When substitutional cobalt (Co(Au)) in cubic gold (Au) (Fm3̄m) is calculated with r2SCAN + defect scattering theory (remark: the functionals differ widely), the residual resistivity increase per at.% of defects, dilute limit is 0.601 μΩ cm per at.%.
We ran HSE06 ΔSCF on r2SCAN+rVV10 geometries on a surface Al atom (bonded to 5 O; 1.5 Å below the adsorbate-free surface's top heavy atom) beside intact adsorbed MoF6 on clean α-Al₂O₃(0001) slab (coverage 0.73 per nm²) (remark: its lab check passed, but had no case like this; partly dissociated, with a bond stretched by over 18%; at best metastable, as a reacted form is lower; a bond of the surface opens) and found that its Al 2p3/2 BE shift from the substrate signal is 0.25 eV.
When the reaction Ru(tmm)(CO)3 → Ru(tmm)(CO)2* + CO* (Ru(tmm)(CO)3 = tricarbonyl(trimethylenemethane)ruthenium) at a full inhibitor layer of acetylacetone (enol) (bound by Hacac → C5H7O2* + ½ H2; 2.5 per nm²), less one molecule per cell, on clean Ru(0001) (1.57 nm² cell) is calculated with r2SCAN+rVV10, the shorter reacting Ru-C distance at the transition state is 1.91 angstrom, the longer of the two Ru-C distances involved in the reaction at the transition state is 2.62 angstrom and the r‡(Ru–Ru) of the reacting pair is 2.81 angstrom.
We ran ωB97M-V/SMD//B3LYP-D4 on the first transition state in the aqueous cleavage of the Si-Si bond of SiH2(OH)-Si(SiH3)2GeH3 (a cluster model of SiGe) by water (3 further explicit waters, in pure water, direct path with no adduct; at this point: Si-O forms, Si-Si breaks and H transfer) and found that its Wiberg index of the scissile Si–Si bond to the leaving group is 0.54, its central Si atomic charge (IAO) is 1.15 e, its leaving Si atom charge (IAO) is -0.34 e and its Wiberg bond index (WBI) for the incipient Si–O bond is 0.53.